Computed values

A Zn atom (bonded to 3 O; to 4 O without the defect; 1.90 Å from the defect) at an O vacancy (charge 0; the missing O was bonded to 4 Zn; nearest metals Zn at 1.5 Å, Zn at 1.8 Å, Zn at 1.9 Å, Zn at 2.5 Å and Zn at 3.3 Å) in amorphous Ga-Zn oxide (Ga:Zn = 1:5) was studied in r2SCAN (remark: not checked against measurements; a learned potential made the glass; with the core hole its sign may differ), where its initial-state ΔBE(Zn 1s) vs. the Zn mean in the defect-free film equals 0.96 eV and its ΔE_B(Zn 1s, initial state) with respect to the same site in the defect-free cell equals 0.74 eV.
A Zn atom (bonded to 5 O; 2.93 Å from the defect) at an O vacancy (charge 0; the missing O was bonded to 1 In, 1 Ga and 2 Zn; nearest metals Ga at 1.6 Å, In at 1.6 Å, Zn at 2.7 Å, Zn at 2.9 Å and Ga at 3.1 Å) in amorphous indium gallium zinc oxide with an atomic ratio of In:Ga:Zn = 1:1:2 was studied in r2SCAN (remark: not checked against measurements; a learned potential made the glass; with the core hole its sign may differ), where its initial-state ΔBE(Zn 1s) vs. the Zn mean in the defect-free film equals -0.01 eV and its ΔE_B(Zn 1s, initial state) with respect to the same site in the defect-free cell equals -0.15 eV.
A Zn atom (bonded to 3 O; 3.65 Å from the defect) at an O vacancy (charge +2; the missing O was bonded to 2 Ga and 1 Zn; nearest metals Ga at 1.4 Å, Zn at 2.2 Å, Ga at 2.5 Å, Zn at 2.7 Å and Zn at 2.8 Å) in amorphous In-Ga-Zn oxide (In:Ga:Zn = 2:1:3) was studied in r2SCAN (remark: not checked against measurements; a learned potential made the glass; includes a lasting rearrangement of the glass; without the cell's charged background, about 0.2 eV higher per unit of positive charge; with the core hole its sign may differ), where its initial-state ΔBE(Zn 1s) vs. the Zn mean in the defect-free film equals 1.08 eV and its ΔE_B(Zn 1s, initial state) with respect to the same site in the defect-free cell equals 0.09 eV.
A Zn atom (bonded to 4 O; 2.72 Å from the defect) at interstitial H (charge -1; as a hydroxyl; nearest metals Zn at 2.4 Å, Zn at 2.5 Å, Ga at 2.6 Å, Zn at 2.7 Å and Ga at 2.9 Å) in amorphous gallium-zinc oxide (1:1 Ga:Zn) was studied in r2SCAN (remark: not checked against measurements; a learned potential made the glass; metals trap two of the electrons; without the cell's charged background, about 0.2 eV higher per unit of positive charge; with the core hole its sign may differ), where its initial-state ΔBE(Zn 1s) vs. the Zn mean in the defect-free film equals -0.42 eV and its ΔE_B(Zn 1s, initial state) with respect to the same site in the defect-free cell equals -0.27 eV.
Within r2SCAN, a Zn atom (bonded to 4 O; 3.54 Å from the defect) at interstitial H (charge +1; as a hydroxyl; nearest metals Zn at 2.4 Å, In at 2.5 Å, Zn at 2.5 Å, In at 2.6 Å and Zn at 3.0 Å) in amorphous indium-zinc oxide (1:3 In:Zn) (remark: not checked against measurements; a learned potential made the glass; without the cell's charged background, about 0.2 eV higher per unit of positive charge; with the core hole its sign may differ) is found to have an initial-state ΔBE(Zn 1s) vs. the Zn mean in the defect-free film of 0.27 eV and a ΔE_B(Zn 1s, initial state) with respect to the same site in the defect-free cell of -0.01 eV.
A Zn atom (with a share of the trapped electrons; neighbours O at 2.00, 2.04 and 2.09 Å; nearest metal Ga at 2.37 Å; 5.36 Å from the defect) at an O vacancy holding one H (charge -1; as H on metal; the missing O was bonded to 2 Ga and 2 Zn; nearest metals Zn at 1.8 Å, Zn at 2.2 Å, Ga at 2.7 Å, Ga at 3.1 Å and Ga at 3.4 Å) in amorphous indium gallium zinc oxide with an atomic ratio of In:Ga:Zn = 1:3:6 was studied in r2SCAN (remark: not checked against measurements; a learned potential made the glass; it may ionize in a larger cell; metals trap two of the electrons, and in HSE06 such forms are almost never as stable as charge +1; without the cell's charged background, about 0.2 eV higher per unit of positive charge; with the core hole its sign may differ), where its initial-state ΔBE(Zn 1s) vs. the Zn mean in the defect-free film equals 0.51 eV and its ΔE_B(Zn 1s, initial state) with respect to the same site in the defect-free cell equals 0.08 eV.
Within r2SCAN, a Zn atom (bonded to 5 O; 3.67 Å from the defect) at interstitial H (charge +1; as a hydroxyl; nearest metals Ga at 2.3 Å, Zn at 2.4 Å, Zn at 2.5 Å, Zn at 2.5 Å and Ga at 2.9 Å) in low-density non-crystalline InGaZnO4 (mass density 5.53 g/cm³) (remark: not checked against measurements; a learned potential made the glass; without the cell's charged background, about 0.2 eV higher per unit of positive charge; with the core hole its sign may differ) is found to have an initial-state ΔBE(Zn 1s) vs. the Zn mean in the defect-free film of -0.13 eV and a ΔE_B(Zn 1s, initial state) with respect to the same site in the defect-free cell of 0.16 eV.
A Zn atom (bonded to 4 O and 1 H; to 5 O without the defect; 1.94 Å from the defect) at an O vacancy holding one H (charge -1; as H on metal; the missing O was bonded to 2 In and 2 Zn; nearest metals In at 1.9 Å, Zn at 2.1 Å, Zn at 2.1 Å, In at 2.2 Å and Zn at 3.5 Å) in amorphous indium-zinc oxide (1:2 In:Zn) was studied in r2SCAN (remark: not checked against measurements; a learned potential made the glass; it may ionize in a larger cell; metals trap two of the electrons, and in HSE06 such forms are almost never as stable as charge +1; without the cell's charged background, about 0.2 eV higher per unit of positive charge; with the core hole its sign may differ), where its initial-state ΔBE(Zn 1s) vs. the Zn mean in the defect-free film equals -0.09 eV and its ΔE_B(Zn 1s, initial state) with respect to the same site in the defect-free cell equals 0.62 eV.
A Zn atom (bonded to 4 O; 2.73 Å from the defect) at an O vacancy (charge 0; the missing O was bonded to 2 Ga; nearest metals Ga at 1.7 Å, Ga at 1.7 Å, Zn at 2.7 Å, Ga at 2.9 Å and Zn at 3.1 Å) in amorphous indium gallium zinc oxide with an atomic ratio of In:Ga:Zn = 1:4:1 was studied in r2SCAN (remark: not checked against measurements; a learned potential made the glass; with the core hole its sign may differ), where its initial-state ΔBE(Zn 1s) vs. the Zn mean in the defect-free film equals 0.56 eV and its ΔE_B(Zn 1s, initial state) with respect to the same site in the defect-free cell equals 0.28 eV.
Within r2SCAN, a Zn atom (bonded to 4 O; 2.86 Å from the defect) at interstitial H (charge +1; as a hydroxyl; nearest metals Zn at 2.5 Å, Zn at 2.5 Å, In at 2.6 Å, Zn at 2.9 Å and Zn at 2.9 Å) in amorphous indium-zinc oxide (1:1 In:Zn) (remark: not checked against measurements; a learned potential made the glass; without the cell's charged background, about 0.2 eV higher per unit of positive charge; with the core hole its sign may differ) is found to have an initial-state ΔBE(Zn 1s) vs. the Zn mean in the defect-free film of 0.24 eV and a ΔE_B(Zn 1s, initial state) with respect to the same site in the defect-free cell of 0.19 eV.
Within r2SCAN, a Zn atom (bonded to 3 O; to 4 O without the defect; 1.80 Å from the defect) at an O vacancy (charge 0; the missing O was bonded to 4 Zn; nearest metals Zn at 1.7 Å, Zn at 1.8 Å, Zn at 1.9 Å, Zn at 2.1 Å and Zn at 3.2 Å) in amorphous In-Zn oxide (In:Zn = 1:5) (remark: not checked against measurements; a learned potential made the glass; it may ionize in a larger cell; with the core hole its sign may differ) is found to have an initial-state ΔBE(Zn 1s) vs. the Zn mean in the defect-free film of 0.56 eV and a ΔE_B(Zn 1s, initial state) with respect to the same site in the defect-free cell of 0.74 eV.
A Zn atom (bonded to 4 O; 3.72 Å from the defect) at interstitial H (charge -1; as H on metal; nearest metals In at 1.8 Å, In at 2.3 Å, In at 2.5 Å, In at 3.1 Å and In at 3.1 Å) in amorphous In-Zn oxide (In:Zn = 5:1) was studied in r2SCAN (remark: not checked against measurements; a learned potential made the glass; usually not the lowest form at this charge; includes a lasting rearrangement of the glass; without the cell's charged background, about 0.2 eV higher per unit of positive charge; with the core hole its sign may differ), where its initial-state ΔBE(Zn 1s) vs. the Zn mean in the defect-free film equals -0.23 eV and its ΔE_B(Zn 1s, initial state) with respect to the same site in the defect-free cell equals -0.15 eV.
A Zn atom (bonded to 4 O; 2.32 Å from the defect) at interstitial H (charge +1; as a hydroxyl; nearest metals Zn at 2.3 Å, Ga at 2.4 Å, Ga at 2.9 Å, Zn at 3.0 Å and Ga at 3.1 Å) in amorphous gallium-zinc oxide (2:1 Ga:Zn) was studied in r2SCAN (remark: not checked against measurements; a learned potential made the glass; includes a lasting rearrangement of the glass; without the cell's charged background, about 0.2 eV higher per unit of positive charge; with the core hole its sign may differ), where its initial-state ΔBE(Zn 1s) vs. the Zn mean in the defect-free film equals -0.10 eV and its ΔE_B(Zn 1s, initial state) with respect to the same site in the defect-free cell equals -0.14 eV.
Within r2SCAN, a Zn atom (bonded to 4 O and 1 H; to 4 O without the defect; 1.75 Å from the defect) at an O vacancy with one H 2.8 Å away (charge -1; as H on metal; the missing O was bonded to 3 In; the metals nearest to the vacant site are In at 1.9 Å, In at 2.0 Å, In at 2.5 Å, In at 3.1 Å and In at 3.2 Å) in amorphous indium gallium zinc oxide with an atomic ratio of In:Ga:Zn = 4:2:3 (remark: not checked against measurements; a learned potential made the glass; metals trap two of the electrons, and in HSE06 such forms are almost never as stable as charge +1; without the cell's charged background, about 0.2 eV higher per unit of positive charge; with the core hole its sign may differ) is found to have an initial-state ΔBE(Zn 1s) vs. the Zn mean in the defect-free film of -0.08 eV and a ΔE_B(Zn 1s, initial state) with respect to the same site in the defect-free cell of 0.02 eV.
Within r2SCAN, a Zn atom (bonded to 2 O and 1 H; to 4 O without the defect; 1.32 Å from the defect) at an O vacancy holding one H (charge -1; as H on metal; the missing O was bonded to 1 Ga and 3 Zn; nearest metals Zn at 1.3 Å, Ga at 1.7 Å, Zn at 2.0 Å, Zn at 2.1 Å and Zn at 3.2 Å) in amorphous gallium-zinc oxide (1:2 Ga:Zn) (remark: not checked against measurements; a learned potential made the glass; it may ionize in a larger cell; metals trap two of the electrons, and in HSE06 such forms are almost never as stable as charge +1; without the cell's charged background, about 0.2 eV higher per unit of positive charge; with the core hole its sign may differ) is found to have an initial-state ΔBE(Zn 1s) vs. the Zn mean in the defect-free film of 0.59 eV and a ΔE_B(Zn 1s, initial state) with respect to the same site in the defect-free cell of 0.36 eV.
Within r2SCAN, a Zn atom (bonded to 4 O; 3.85 Å from the defect) at an O vacancy (charge 0; the missing O was bonded to 3 In and 1 Zn; nearest metals In at 1.9 Å, In at 2.2 Å, Zn at 2.5 Å, In at 2.6 Å and Ga at 3.2 Å) in amorphous indium gallium zinc oxide with an atomic ratio of In:Ga:Zn = 4:1:1 (remark: not checked against measurements; a learned potential made the glass; with the core hole its sign may differ) is found to have an initial-state ΔBE(Zn 1s) vs. the Zn mean in the defect-free film of 0.24 eV and a ΔE_B(Zn 1s, initial state) with respect to the same site in the defect-free cell of 0.25 eV.
Within r2SCAN, a Zn atom (bonded to 4 O; to 5 O without the defect; 2.41 Å from the defect) at an O vacancy with one H 2.1 Å away (charge -1; as H on metal; the missing O was bonded to 3 In and 1 Zn; the metals nearest to the vacant site are In at 1.6 Å, In at 1.8 Å, Zn at 2.4 Å, In at 2.8 Å and In at 3.5 Å) in amorphous indium gallium zinc oxide with an atomic ratio of In:Ga:Zn = 10:1:1 (remark: not checked against measurements; a learned potential made the glass; it may ionize in a larger cell; metals trap two of the electrons, and in HSE06 such forms are almost never as stable as charge +1; without the cell's charged background, about 0.2 eV higher per unit of positive charge; with the core hole its sign may differ) is found to have an initial-state ΔBE(Zn 1s) vs. the Zn mean in the defect-free film of 0.54 eV and a ΔE_B(Zn 1s, initial state) with respect to the same site in the defect-free cell of 0.58 eV.
A Zn atom (bonded to 4 O; 2.76 Å from the defect) at interstitial H (charge -1; as H on metal; nearest metals Ga at 1.6 Å, Zn at 2.2 Å, Zn at 2.8 Å, Ga at 2.9 Å and Ga at 3.0 Å) in amorphous gallium-zinc oxide (5:1 Ga:Zn) was studied in r2SCAN (remark: not checked against measurements; a learned potential made the glass; usually not the lowest form at this charge; without the cell's charged background, about 0.2 eV higher per unit of positive charge; with the core hole its sign may differ), where its initial-state ΔBE(Zn 1s) vs. the Zn mean in the defect-free film equals 0.09 eV and its ΔE_B(Zn 1s, initial state) with respect to the same site in the defect-free cell equals 0.10 eV.
A Zn atom (bonded to 4 O; 2.53 Å from the defect) at interstitial H (charge +1; as a hydroxyl; nearest metals Zn at 2.5 Å, In at 2.7 Å, Zn at 2.7 Å, In at 2.8 Å and In at 3.5 Å) in amorphous indium gallium zinc oxide with an atomic ratio of In:Ga:Zn = 2:1:2 was studied in r2SCAN (remark: not checked against measurements; a learned potential made the glass; includes a lasting rearrangement of the glass; without the cell's charged background, about 0.2 eV higher per unit of positive charge; with the core hole its sign may differ), where its initial-state ΔBE(Zn 1s) vs. the Zn mean in the defect-free film equals -0.09 eV and its ΔE_B(Zn 1s, initial state) with respect to the same site in the defect-free cell equals -0.13 eV.
A Zn atom (bonded to 4 O; 2.59 Å from the defect) at interstitial H (charge +1; as a hydroxyl; nearest metals Zn at 2.4 Å, Ga at 2.4 Å, In at 2.4 Å, In at 2.5 Å and Zn at 2.6 Å) in amorphous indium gallium zinc oxide with an atomic ratio of In:Ga:Zn = 5:1:3 was studied in r2SCAN (remark: not checked against measurements; a learned potential made the glass; without the cell's charged background, about 0.2 eV higher per unit of positive charge; with the core hole its sign may differ), where its initial-state ΔBE(Zn 1s) vs. the Zn mean in the defect-free film equals 0.12 eV and its ΔE_B(Zn 1s, initial state) with respect to the same site in the defect-free cell equals 0.18 eV.
A Zn atom (bonded to 3 O; to 4 O without the defect; 1.86 Å from the defect) at an O vacancy (charge 0; the missing O was bonded to 1 In, 1 Ga and 2 Zn; nearest metals In at 1.7 Å, Zn at 1.9 Å, Zn at 2.2 Å, Ga at 2.6 Å and In at 3.6 Å) in amorphous indium gallium zinc oxide with an atomic ratio of In:Ga:Zn = 3:2:1 was studied in r2SCAN (remark: not checked against measurements; a learned potential made the glass; includes a lasting rearrangement of the glass; with the core hole its sign may differ), where its initial-state ΔBE(Zn 1s) vs. the Zn mean in the defect-free film equals 0.66 eV and its ΔE_B(Zn 1s, initial state) with respect to the same site in the defect-free cell equals 0.54 eV.